According to r²SCAN+U, chromium metaphosphate (Cc, monoclinic) has a G of 53.7 GPa, a modulus of elasticity of 128 GPa, a Poisson coefficient of 0.19, a calculated density of 3.04 g/cm³, a bulk modulus under hydrostatic loading of 66.4 GPa and a universal anisotropy of 0.36. According to r²SCAN+U, EuPdSi (P213) has a site-averaged Eu spin moment (incl. induced contributions) of 7.03 μB. According to r²SCAN+rVV10, KHg2F6 (C2/m, monoclinic) has a bare plasma frequency ω_pl of 2.13 eV, an rms Fermi velocity ⟨v_F²⟩^(1/2) of 3.38 ×10⁵ m/s, a product of resistivity and mean free path of 36.9 ×10⁻¹⁶ Ω m², a minimum plasma frequency of 0.11 eV, a highest plasma frequency ω_p in any direction of 3.68 eV and a resistivity–mean free path product along the best axis of 12.4 ×10⁻¹⁶ Ω m². According to r²SCAN+rVV10, Rb3Ho2SbTe6 (C2/m, monoclinic) has a m_e* of 1.30 m_e. According to r²SCAN+rVV10, La6SbAs5 (C2/m, monoclinic) has an ε′(633 nm) of 8.0 and an imaginary part of the dielectric function at 633 nm of 8.5. At the DFT (r2SCAN) level, La2Y3Ru2 (C2/m) shows a mean atomic volume of 28.1 Å^3/atom. At the DFT (r2SCAN) level, Ca4RhBi (C2/c) shows a bulk modulus B of 29 GPa. At the DFT (r2SCAN) level, Ba3SrIn (C2/m) shows a shortest Ba–In bond length of 3.55 Å and a minimum Sr–Sr interatomic distance of 4.19 Å. According to DFT (r2SCAN), Ca6In5 (Immm, orthorhombic) has a ΔE_f of -0.52 eV atom⁻¹. At the DFT (r2SCAN) level, HoCu2In (Fm-3m) shows a λ_dip (reflectance) of 440 nm and a R at the reflectance dip of 41 %. At the DFT (r2SCAN) level, Ta4SnC2P (P-6m2, hexagonal) shows a Fermi-level DOS including spin-orbit effects of 0.36 per eV per atom. At the DFT (r2SCAN) level, Sc6Si2SbSe3 (C2/m, monoclinic) shows an abs. cross section per particle volume (small sphere in water, 400–700 nm) of 16 μm²/μm³ and an abs. cross section per particle volume (small sphere in water, 700–1350 nm) of 5.3 μm²/μm³.